DFT results

lithium magnesium orthosilicate in P2/c by DFT-HSE06 → calculated least direct gap 8.05 eV
NaMnSe2 in Pm by r2SCAN+rVV10 → density 3.99 g/cm³, energy above competing phases 190 meV/atom, cohesive energy 3.32 eV/atom